Computed values

When spinel LiCr2O4 is calculated with r2SCAN+U, the modulus of rigidity (G) is 73 GPa and the tensile modulus is 183 GPa.
When Mg8GeSi3O16 [Pm, #6] is calculated with DFT (r2SCAN), the modulus of rigidity (G) is 81 GPa and the tensile modulus is 201 GPa.
When ZrMnRu4Ga4 [P4/mmm, #123] is calculated with DFT (r2SCAN), the modulus of rigidity (G) is 90 GPa and the tensile modulus is 230 GPa.
We ran DFT (r2SCAN) on CaRu2O4 [Pnma, #62] and found that its modulus of rigidity (G) is 73 GPa and its tensile modulus is 195 GPa.
When AlPO4 (aluminum phosphate) [P21/c, #14] is calculated with DFT (r2SCAN), the modulus of rigidity (G) is 46 GPa and the tensile modulus is 116 GPa. Experiment gives AlPO4 (berlinite, P3121) a shear modulus of 33 GPa (298 K, isotropic average, constant electric field).
When Li6Ta3Cl13 [Fm-3m, #225] is calculated with DFT (r2SCAN), the modulus of rigidity (G) is 6 GPa and the tensile modulus is 14 GPa.
We ran DFT (r2SCAN) on La4Ni2Ru [I-42d, #122] and found that its modulus of rigidity (G) is 11 GPa and its tensile modulus is 30 GPa.
When MnCoAs [Pnma, #62] is calculated with DFT (r2SCAN), the modulus of rigidity (G) is 66 GPa and the tensile modulus is 160 GPa.
When KCu2H3S2O10 [C2/m] is calculated with DFT (r2SCAN), the modulus of rigidity (G) is 32 GPa and the tensile modulus is 80 GPa.
When GdCu2O4 [C2/c, #15] is calculated with r2SCAN+U, the modulus of rigidity (G) is 67 GPa and the tensile modulus is 178 GPa.
We ran r2SCAN+U on Ho3CrO6 [R-3, #148] and found that its modulus of rigidity (G) is 70 GPa and its tensile modulus is 184 GPa.
We ran DFT (r2SCAN) on CaC2 [C2/m] and found that its modulus of rigidity (G) is 35 GPa and its tensile modulus is 91 GPa.
When Mn3Ni4Ge [P4/mmm] is calculated with DFT (r2SCAN), the modulus of rigidity (G) is 77 GPa and the tensile modulus is 200 GPa.
When CaCl2F8 [P4/mcc, #124] is calculated with DFT (r2SCAN), the modulus of rigidity (G) is 17 GPa and the tensile modulus is 39 GPa.
When CuPtO2 [I4122, #98] is calculated with r2SCAN+U, the modulus of rigidity (G) is 48 GPa and the tensile modulus is 132 GPa.
We ran r2SCAN+U on NaFe3O5 [F23] and found that its modulus of rigidity (G) is 23 GPa and its tensile modulus is 58 GPa.
When SbTeI (antimony telluroiodide) [P3m1, #156] is calculated with r2SCAN+rVV10, the modulus of rigidity (G) is 13 GPa and the tensile modulus is 33 GPa.
When Ca2SBr2 [Pnma, #62] is calculated with r2SCAN+rVV10, the modulus of rigidity (G) is 17 GPa and the tensile modulus is 44 GPa.
We ran DFT (r2SCAN) on Zr6MnRu3Al2O2 [R-3m, #166] and found that its modulus of rigidity (G) is 92 GPa and its tensile modulus is 233 GPa.
We ran DFT (r2SCAN) on CrRu2Rh2 [R-3m, #166] and found that its modulus of rigidity (G) is 137 GPa and its tensile modulus is 349 GPa.
We ran r2SCAN+rVV10 on CsAgMoS4 [I-4, #82] and found that its modulus of rigidity (G) is 11 GPa and its tensile modulus is 28 GPa.
We ran r2SCAN+rVV10 on LaPdSb3 [Pbcm, #57] and found that its modulus of rigidity (G) is 36 GPa and its tensile modulus is 94 GPa.
When V(AsO3)(O2) [Cc, #9] is calculated with DFT (r2SCAN), the modulus of rigidity (G) is 10 GPa and the tensile modulus is 24 GPa.
We ran r2SCAN+rVV10 on Tl2Cd3Te4 [C2/c, #15] and found that its modulus of rigidity (G) is 10.3 GPa and its tensile modulus is 27.3 GPa.
We ran DFT (r2SCAN) on Li2PtH6 [Fm-3m] and found that its modulus of rigidity (G) is 25 GPa and its tensile modulus is 61 GPa.
We ran r2SCAN+rVV10 on Sr2HgSn [Fm-3m, #225] and found that its modulus of rigidity (G) is 27 GPa and its tensile modulus is 64 GPa.
We ran r2SCAN+rVV10 on As2Po2Te [R-3m, #166] and found that its modulus of rigidity (G) is 23 GPa and its tensile modulus is 57 GPa.
We ran DFT (r2SCAN) on Rb2LuIrO6 [Fm-3m, #225] and found that its modulus of rigidity (G) is 82 GPa and its tensile modulus is 204 GPa.
We ran DFT (r2SCAN) on Ti4B2N [Pmn21, #31] and found that its modulus of rigidity (G) is 166 GPa and its tensile modulus is 394 GPa.
When ordered Hg0.5Cd0.5O [Pmma, #51] is calculated with r2SCAN+rVV10, the modulus of rigidity (G) is 31 GPa and the tensile modulus is 87 GPa.
We ran r2SCAN+U on GaMoO3 [R-3, #148] and found that its modulus of rigidity (G) is 81 GPa and its tensile modulus is 217 GPa.
We ran DFT (r2SCAN) on Cr2FeP3 [Pnma, #62] and found that its modulus of rigidity (G) is 109 GPa and its tensile modulus is 248 GPa.